Simulation summary

Ga2AlN3 (P3m1), +3% uniaxial strain along [0001] by DFT (PBEsol) → lowest optical phonon at the zone centre (negative if imaginary) 120.8 cm⁻¹, mean lattice thermal conductivity at 300 K 112.8 W/(m K), lattice thermal conductivity across the c axis at 300 K 127.9 W/(m K), lattice thermal conductivity along the c axis at 300 K 82.60 W/(m K), mean lattice thermal conductivity at 300 K with a single isotope of each element 123.6 W/(m K)
HgZn3Se2Te2 (Pm) by HSE06 hybrid DFT → lowest optical phonon at the zone centre (negative if imaginary) 29.47 cm⁻¹
B2 PdCu (Pm-3m), -1.5% biaxial strain in the (111) plane by MEAM (force field) → lowest optical phonon at the zone centre (negative if imaginary) 164.5 cm⁻¹
MnSi2 (P6422), on the lattice of VSi2 by r2SCAN meta-GGA → lowest optical phonon at the zone centre (negative if imaginary) 141.1 cm⁻¹
Sb2AlNAs2 (P3m1) by DFT (PBEsol) → lowest optical phonon at the zone centre (negative if imaginary) 18.23 cm⁻¹
silver bismuthate (AgBiO3) (C2/m) by r2SCAN meta-GGA → lowest optical phonon at the zone centre (negative if imaginary) 64.43 cm⁻¹
Ag2ZrCl6 (R-3), -1% biaxial strain in the (0001) plane by r2SCAN+D3(BJ) → lowest optical phonon at the zone centre (negative if imaginary) 33.36 cm⁻¹
Ag2Cu3Al2 (C2/m), -2% uniaxial strain along [001] by DFT (PBEsol) → lowest optical phonon at the zone centre (negative if imaginary) 85.75 cm⁻¹
zinc cyanamide (ZnCN2) (I-42d), at 2 GPa by DFT (PBEsol) → lowest optical phonon at the zone centre (negative if imaginary) 52.01 cm⁻¹
Na2CuTaS4 (I-42m) by HSE06 hybrid DFT → lowest optical phonon at the zone centre (negative if imaginary) 63.16 cm⁻¹
InGa7Se6S2 (P3m1), at 1 GPa by PET-OMAD-S+D3(BJ) (machine-learned potential) → lowest optical phonon at the zone centre (negative if imaginary) 18.19 cm⁻¹
Nb2CuC (R-3m), fixed Nb2AuC cell by HSE06 hybrid DFT → lowest optical phonon at the zone centre (negative if imaginary) 88.15 cm⁻¹
WMoTaC3 (P-6) by DFT (PBEsol) → lowest optical phonon at the zone centre (negative if imaginary) 159.5 cm⁻¹
SrCa2O3 (P-3m1), at 6 GPa by r2SCAN meta-GGA → lowest optical phonon at the zone centre (negative if imaginary) 133.1 cm⁻¹, mean lattice thermal conductivity at 300 K 14.99 W/(m K), lattice thermal conductivity across the c axis at 300 K 16.28 W/(m K), lattice thermal conductivity along the c axis at 300 K 12.42 W/(m K), mean lattice thermal conductivity at 300 K with a single isotope of each element 15.25 W/(m K)
Ta3Li2 (I4/mmm) by PET-OMat-S (machine-learned potential) → lowest optical phonon at the zone centre (negative if imaginary) 81.74 cm⁻¹
ordered MgS0.8Te0.2 (I-4m2), biaxial ε∥ = +2.25%, (001) plane by SevenNet-0 (machine-learned potential) → lowest optical phonon at the zone centre (negative if imaginary) 53.44 cm⁻¹
BaCaPd2Al4 (Amm2) by DFT (PBEsol) → lowest optical phonon at the zone centre (negative if imaginary) 85.23 cm⁻¹, electron-phonon coupling constant λ 0.321, electrons' mean free path at 300 K 8.822 nm
ZrPt2S2Te4 (P3m1) by rVV10 → lowest optical phonon at the zone centre (negative if imaginary) 24.07 cm⁻¹
ScZnIn2 (P4/mmm) by r2SCAN meta-GGA → lowest optical phonon at the zone centre (negative if imaginary) 88.48 cm⁻¹
tantalum disulfide (TaS2) (R-3m), sheared by +6.75% between the [11-20] and [1-100] axes by vdW-DF2 → lowest optical phonon at the zone centre (negative if imaginary) 169.8 cm⁻¹
Ca2La4Pb2ON (I4/mmm) by r2SCAN meta-GGA → lowest optical phonon at the zone centre (negative if imaginary) 51.69 cm⁻¹
CaZr2Ir2 (I4/mmm), -1.5% biaxial strain in the (001) plane by DFT (PBEsol) → lowest optical phonon at the zone centre (negative if imaginary) 98.40 cm⁻¹
NaHf2N3 (P-3m1), -0.5% biaxial strain in the (0001) plane by r2SCAN meta-GGA → lowest optical phonon at the zone centre (negative if imaginary) 69.82 cm⁻¹
Hf2TiS3Se3 (P3m1) by rVV10 → lowest optical phonon at the zone centre (negative if imaginary) -51.66 cm⁻¹